Calculated properties

According to r²SCAN, an In atom (bonded to 5 O and 1 H; to 5 O without the defect; 2.11 Å from the defect) at an O vacancy holding two H (charge +2; as one H on metal and a hydroxyl; the missing O was bonded to 3 In and 1 Ga; nearest metals Ga at 1.9 Å, In at 2.3 Å, In at 2.4 Å, In at 2.6 Å and In at 3.5 Å) in low-density a-InGaZnO₄ model with ρ = 5.53 g·cm⁻³ (remark: not checked against measurements; a learned potential made the glass; includes a lasting rearrangement of the glass; without the cell's charged background, about 0.2 eV higher per unit of positive charge; with the core hole its sign may differ) has an In 1s binding energy shift in the initial-state approximation, relative to the In mean in the pristine film of 0.06 eV and a defect-induced initial-state shift in the In 1s binding energy of the same atom of 0.31 eV.
According to ωB97M-V//ωB97X-D3(BJ), the gas-phase dissociative ionization e⁻ + SiH(OEt)2 → Si(OEt)2 + H⁺ + 2 e⁻ (remark: not checked against measurements) has a thermochemical reaction threshold ΔE(0 K) of 15.01 eV.